gaseous MoCl2(CO)2 (name: dicarbonyldichloromolybdenum) was studied in binary-encounter-Bethe (BEB) theory on Hartree-Fock orbitals with an ωB97M-V threshold (remark: not checked against measurements; Hartree-Fock's electronic state may differ from DFT's), where its electron-impact ionization rate constant (Maxwellian EEDF, Te = 2 eV) equals 3.8e-16 m³/s, its electron-impact ionization rate constant (Maxwellian EEDF, Te = 3 eV) equals 2.9e-15 m³/s, its electron-impact ionization rate constant (Maxwellian EEDF, Te = 5 eV) equals 1.9e-14 m³/s and its electron-impact ionization rate constant (Maxwellian EEDF, Te = 10 eV) equals 1e-13 m³/s. B at the Σ3 (112)[1-10] symmetric tilt grain boundary in fcc Ir (interstitial, 5.52 solute atoms per nm²) was studied in r2SCAN + Landauer transport (remark: this method missed its lab check on pure metals' clean boundaries; may not be converged), where its ΔRA relative to the clean boundary equals -0.050 fΩ m², its specific resistance (resistance × area) equals 0.525 fΩ m², its R̄ equals 51.2 % and its Landauer conductance per unit area equals 0.9750 ×10¹⁵ S/m². Within r2SCAN + Landauer transport, the MnP-type NiSi (011) twin boundary with C in place of Si (with 1.51 solute atoms per square nanometre) (remark: this method missed its lab check on pure metals' clean boundaries; may not be converged) is found to have a ΔRA relative to the clean boundary of 0 fΩ m², a specific resistance (resistance × area) of 1.84 fΩ m², a R̄ of 50.8 % and a Landauer conductance per unit area of 0.2768 ×10¹⁵ S/m². Within r2SCAN on r2SCAN+rVV10 geometries, a C atom (bonded to 3 H and N; one of 8 alike) of intact adsorbed Hf(NMe2)4 on hydroxylated monoclinic HfO2(-111), with 2.3 terminal OH and 2.3 bridging OH per nm² (coverage 0.76 per nm²) (remark: at best metastable, as a reacted form is lower) is found to have an initial-state Bader charge of C (no core hole) of 0.35 e, a Bader charge on C in the core-hole state, including the charge of the hole of -0.77 e, a Bader electrons gained by the adsorbate upon core-hole creation (overestimates the charge transfer) of 0.15 and a CLS_max − CLS_min for C 1s over like atoms (initial state) of 0.81 eV. anatase TiO2 with 2 Lu for Ti and 1 O vacancy in 8 formula units (lowest arrangement found, stress-free) was studied in r2SCAN+rVV10 (remark: this method missed its lab check; the anatase cell is probably only metastable; the anatase cell is partly reconstructed; these methods wrongly put other TiO2 phases below rutile), where its total energy with respect to the rutile phase equals -47.7 meV per formula unit. Within scalar-relativistic LDA, a pair of neutral Co and Ta atoms in vacuum (zero of energy at infinitely separated atoms, lowest electronic state obtained) (remark: not checked against measurements; lacks spin-orbit coupling, which matters here) is found to have a V(r = 1.6 Å) of -2.260 eV, a V(r = 1.8 Å) of -5.109 eV and a V(r = 2 Å) of -5.406 eV. A vacancy of O in alpha-quartz GeO2 (space group P3121) (charge +2) was studied in DFT (r2SCAN), where its q_Bader(O) for one atom 2.2 Å from the defect center equals -1.18 e, its q_Bader(O) for one atom 2.6 Å from the defect center equals -1.23 e, its q_Bader(Ge) for one atom 2.7 Å from the defect center equals 2.46 e, its q_Bader(O) for one atom 2.8 Å from the defect center equals -1.23 e, its q_Bader(Ge) for one atom 2.8 Å from the defect center equals 2.48 e and its Bader charge on a single O atom at 3.1 Å from the defect centre, the lower of 2 distinct values there equals -1.27 e. Within rev-vdW-DF2//r2SCAN+rVV10, the removal of one surface atom as SnCl4(g) on initially bare rutile SnO2(110), after adsorbing 3.1 HCl per nm² (1.29 nm² cell) (remark: not checked against measurements; an upper bound; sensitive to the slab's thickness) is found to have a minimum removal energy over the sites sampled, any ligands coming from the surface of 6.65 eV. Within harmonic transition-state theory on RPBE//rev-vdW-DF2, the dissociation of adsorbed NHN into adsorbed N₂ and H on Ru(0001) is found to have a log10 k_fwd (s⁻¹) at 200 °C of 5.3, a log10 k_fwd (s⁻¹) at 300 °C of 6.8, a log10 k_fwd (s⁻¹) at 400 °C of 7.8 and a log10 kb (s⁻¹ per site, unit coverages) at 300 °C of -4.7. A Hf atom (bonded to 6 O at 1.96 to 2.17 Å; 1.4 Å into the amorphous HfO2 from the SiO2/HfO2 interface nearest the channel's lower face) in a stack of HfO2/SiO2 on Si(110) was studied in hybrid DFT (HSE06) (remark: one small model of the interface), where its IAO partial charge on Hf in the ground state equals 1.58 e. the titanium osmium phosphide TiOsP (space group P6̄2m) (geometry optimized at the r²SCAN level) was studied in PBEsol + Boltzmann transport with a constant relaxation time (remark: the same calculation in r2SCAN missed its lab check on Hall coefficients for a constant mean free path; a component's sign depends on the scattering that is assumed; so anisotropic that a polycrystal's value can lie far from the mean), where its normal Hall coefficient at 295 K (low field along a, negative for n-type conduction) equals -1.65 ×10⁻¹⁰ m³/C, its RH (ordinary, B → 0, B ∥ c, T = 295 K, negative if electron-like) equals 9.33 ×10⁻¹⁰ m³/C and its direction-averaged ordinary low-field Hall coefficient RH at 295 K (negative for electrons) equals 2.01 ×10⁻¹⁰ m³/C. gaseous GaCl3(CO)⁻ (doublet, anion of: carbonyltrichlorogallium) was studied in ωB97X-D3(BJ), where its net Hirshfeld charge on the Ga atom equals 0.35 e, its Hirshfeld charge per Cl atom equals -0.34 e, its q_Hirshfeld(CO) equals -0.34 e, its spin population (Hirshfeld) of the gallium atom equals 0.16, its Hirshfeld spin population ρ_spin of each Cl equals 0.02 and its sum of Hirshfeld spin populations on C and O of the carbonyl ligand equals 0.76. Within LAK on r2SCAN geometries, an O atom (bonded to 2 In and 1 Ga; 3.96 Å from the defect) at interstitial H (charge -1; as H on metal; nearest metals In at 1.8 Å, Ga at 2.7 Å, In at 2.9 Å, Ga at 3.3 Å and Ga at 3.7 Å) in amorphous In-Ga-Zn oxide (In:Ga:Zn = 2:2:1) (remark: such values missed their lab check; a learned potential made the glass; usually not the lowest form at this charge; includes a lasting rearrangement of the glass) is found to have an oxygen-17 quadrupolar coupling C_Q of 4.91 MHz. Within harmonic transition-state theory on RPBE//rev-vdW-DF2, the reaction Ti(CH3CH(CH3)O)* → Ti* + CH3CH(CH3)O* on Si-terminated C54-TiSi2(111) (remark: no saddle was found on the path) is found to have a log10 k_fwd (s⁻¹) at 200 °C of -0.9, a log10 k_fwd (s⁻¹) at 300 °C of 1.5, a log10 k_fwd (s⁻¹) at 400 °C of 3.2 and a log10 kb (s⁻¹ per site, unit coverages) at 300 °C of 13.1. rock-salt AlN co-doped with 4.17 at.% Be and 4.17 at.% Hf (cation basis) (stress-free, Al₄₄Be₂Hf₂N₄₈ SQS supercell, one configuration) was studied in DFT (PBEsol) (remark: the same calculation in HSE06 missed its lab check), where its calculated electronic band gap (counting any defect levels) equals 2.99 eV. Within hybrid DFT (HSE06), interstitial O in beta-Si3N4 (space group P63/m) (charge -1, spin 1/2, about Cs symmetry, nucleus: Si with 4 N at 1.72 to 1.74 Å, 2.82 Å from the atom with the most spin, mean of 2 alike) (remark: this charge is never the stable one; the isotropic part lacks core polarization) is found to have an eigenvalue of A(²⁹Si) closest to zero of 0.87 MHz, a median-magnitude eigenvalue of A(²⁹Si) of 3.28 MHz and a ²⁹Si A-tensor eigenvalue of greatest magnitude of 3.37 MHz. sp²-bonded amorphous BN with a single Cu interstitial (charge state -1, EF at midgap, averaged over the lowest-energy site of each cell) was studied in DD-PBE0 on r2SCAN geometries (remark: not checked against measurements; the glass is a bond-switching model; the glass settled further in some cells), where its solution energy relative to a free Cu atom equals -1.45 eV. An F atom (bonded to C, and to Ti of the surface; one of 2 alike) of intact adsorbed hexafluorobutadiene on clean (100)-oriented TiN surface (surface coverage 0.86 nm⁻²) was studied in r2SCAN on r2SCAN+rVV10 geometries (remark: partly dissociated, with a bond stretched by over 18%; at best metastable, as a reacted form is lower), where its initial-state Bader charge of F (no core hole) equals -0.65 e, its Bader charge on F in the core-hole state, including the charge of the hole equals -0.01 e and its Bader electrons gained by the adsorbate upon core-hole creation (overestimates the charge transfer) equals 0.63. Ag on Ga's site in β-Ga2O3 (space group C2/m) (on the Ga site with 6 O neighbours at a mean 2.00 Å, net spin 1 μB at charge -1 and 0 μB at charge -2) was studied in HISS (remark: the host also self-traps holes; from an extrapolated curve; such barriers missed their lab check, and real ones can be far lower), where its classical hole capture barrier at charge -2 from the configuration coordinate diagram equals 1.70 eV. Within r2SCAN+rVV10, Al,Sc-codoped t-HfO₂ (P42/nmc) with 6.25% Al and 6.25% Sc on the cation sublattice and 3.12% of O sites vacant for charge compensation (stress-free, Hf₂₈Al₂Sc₂O₆₂ SQS supercell, one configuration) (remark: this method missed its lab check; the tetragonal cell is distorted, and is tetragonal only on average) is found to have a ⟨ε^S⟩, static relative permittivity of 26.8, a smallest principal static relative permittivity, strain-clamped of 21.2, an intermediate principal component of the static permittivity tensor (clamped) of 26.4 and a maximum principal static dielectric constant, strain-clamped of 32.7. The band of the Si-H stretch of SiH bonded to two Cl and Si (one mode per cell) at the reacting site after the step SiH2Cl2(g) → SiHCl2* + H* (at two neighbouring top atoms (bare Si and bare Si)) on H-terminated Si(111) (apart from the reaction site) (cell covering 1.2 square nanometres) was studied in DFT (PBEsol) (remark: the product may have lower forms), where its mean length of the bonds involved in the stretch equals 1.496 Å. Within r2SCAN ΔSCF on r2SCAN+rVV10 geometries, a surface Mo atom (bonded to 10 Mo, and to 2 C of the adsorbate; 0.1 Å above the adsorbate-free surface's top heavy atom; one of 2 alike) beside intact adsorbed Pt(MeCp)Me3 on bare Mo(110) (coverage 0.89 per nm²) (remark: its lab check passed, but had no case like this; partly dissociated, with a bond stretched by over 18%) is found to have a BE(Mo 3d5/2) relative to the Fermi edge with single-line experimental calibration of 227.78 eV, a XPS chemical shift of Mo 3d5/2 from the substrate component of -0.12 eV, an initial-state contribution to the Mo 3d5/2 core-level shift relative to the substrate peak of 0.02 eV and a final-state contribution to the Mo 3d5/2 core-level shift relative to the substrate peak of -0.14 eV. Mo((CH3)3CNH)(NH3) adsorbed on Mo/N-terminated β-Mo2N(001) was studied in optB88-vdW//rev-vdW-DF2 (remark: the same calculation in rev-vdW-DF2 missed its lab check), where its E_f (vs. Mo(s), CH₄(g), NH₃(g), H₂(g)) equals 1.38 eV. Within PBE0-D3(BJ)/SMD//B3LYP-D4, Si-O bond breaking by H2O, with assistance from H₃PO₄, in the water-solvated SiF₃-OSiH₃ cluster model of SiO₂ (explicit solvation by 3 further H2O, 1 mol dm⁻³ etchant, by an associative mechanism) (remark: this method missed its lab check) is found to have a G_rel of the reactant complex (RC) at 25 °C, with the infinitely separated reactants set to zero of 22.0 kJ mol⁻¹, a ΔG_TS1 relative to the sum of the isolated reactants (Si–O bond making, T = 25 °C) of 41.1 kJ mol⁻¹, a relative Gibbs energy of intermediate 1 (adduct, 25 °C, separated reactants = 0) of 17.6 kJ mol⁻¹, a G(INT2, adduct) − G(separated reactants) at 25 °C of 26.0 kJ mol⁻¹, a ΔG(separated reactants → adduct IM3) at 25 °C of 27.5 kJ mol⁻¹ and a Gibbs free energy change at 25 °C on going from the separated reactants to transition state 4 (breaking of the Si-O bond) of 47.2 kJ mol⁻¹.